crystal & space group & case & method & remark & work function φ [eV] & experiment \\
\hline
NiSi(110) slab & Pnma, no. 62 & outer planes as cut: Ni2/Si/Si/Ni at depths of 0.0/0.5/0.9/1.4 Å, axes: 5.2 × 3.4 × 5.6 Å & r²SCAN+rVV10//rev-vdW-DF2 & not checked against measurements & 4.57 & NiSi (Pnma): work function 4.84 eV (approximate value) \\